Calculated properties

The interchange of one Pd atom and one Sr atom in Pd3SrO4 (Pm-3n) (charge: 0) was studied in r²SCAN, where its swap energy ΔE_swap for two nearby atoms equals 4.55 eV.
Within r²SCAN, a neutral N vacancy in CaTiN2 (Pmmn) (site 2b at 0.25 0.75 0.52, N-rich) is found to have a defect formation energy of 2.81 eV.
The N_O–Al_Hf pair in monoclinic hafnium(IV) oxide (P21/c) was studied in r²SCAN, where its metastable (2+/+) defect level above the top of the valence band equals 1.70 eV, its metastable (+/0) defect level above the top of the valence band equals 1.54 eV, its metastable (0/−) defect level above the top of the valence band equals 1.43 eV and its metastable (−/2−) defect level above the top of the valence band equals 1.60 eV.
CeK2I6 (R-3) was studied in r²SCAN+rVV10, where its E_exfol equals 10.7 meV/Å², its energy cost per atom of exfoliating a layer equals 71 meV per atom and its single-layer ionization energy (IE) equals 6.83 eV.
Within r²SCAN with HSE06 band edges, V_O in Hf3GeO8 (I-42m) (lattice site 8i, frac. coords [0.21, 0.21, 0.41]) is found to have an emission linewidth at 300 K for hole capture by the +1 charge state of 0.86 eV.
A configurationally random alloy of Sr(ScxTb1−x)2S4 (x = 0.75) (Pnma) was studied in HSE06 (remark: 4f levels left out), where its calculated bowing constant of the band gap equals 0.00 eV.
Zn_Sn in chalcopyrite zinc tin nitride (μi fixed by the host's decomposition phases) was studied in r²SCAN with HSE06 band edges, where its energy of defect formation with the Fermi level at the gap centre equals 3.42 eV.
Within r²SCAN+rVV10 with HSE06 band edges, S_Se in tungsten sulfide selenide (WSeS) (P-3m1) (in the growth environment that most promotes this defect) is found to have an energy of defect formation with the Fermi level at the gap centre of -0.06 eV.
Within HSE06, a (-111)-oriented surface of C12H36AgBiI12N4 (P-1) (terminated by H (out of C2NH) over half a plane of C2H6I2, H, H, HI, C2N (out of C2NH) and C, from the bulk band edges) is found to have an electron affinity χ of 2.72 eV.
Within r²SCAN, a (001)-oriented surface of TaNd3O7 (C2221) (terminated by O over O and NdTa, from the bulk band edges) (remark: 4f levels left out) is found to have an ionisation energy of 5.99 eV.
The (0001) surface of GdAuSn (P63mc) (ending in half a plane of Gd over Sn) was studied in r²SCAN, where its vacuum work function equals 2.78 eV.
A (010)-oriented surface of PdP2O6 (Pmna) (terminated by half a plane of Pd over 2 O, from the bulk band edges) was studied in r²SCAN, where its electron affinity χ equals 5.08 eV.